First-principles data

According to r2SCAN+rVV10, a free-standing (011) slab of polar orthorhombic (Pca21) HfO₂ with 8 cation layers (c as the polar axis, uptake of 1 NH₃ per surface in a 37 Å² cell) (remark: not checked against measurements; it may have no barrier to the lower form; only metastable) has an effective coordination number in cation layer 1 (counted from the polarization's positive face) of 5.8, an effective coordination number in cation layer 2 (counted from the polarization's positive face) of 6.9, an effective coordination number in cation layer 3 (counted from the polarization's positive face) of 6.4, an effective coordination number in cation layer 4 (counted from the polarization's positive face) of 6.5, an effective coordination number in cation layer 5 (counted from the polarization's positive face) of 6.4 and an effective coordination number in cation layer 6 (counted from the polarization's positive face) of 6.6.